Zr2Cu3Ga4 (space group Cmce, orthorhombic); DFT-r2SCAN; mean atomic volume: 15.4 Å3/atom